Simulation summary

| Formula | Space group | Functional | Bulk elastic modulus [GPa] |
|---|---|---|---|
| MoIr5RhGa | Pmmm | HSE06 | 332 |
| LaPdCuSn2 | P21/m | PET-OMat-S (machine-learned potential) | 82 |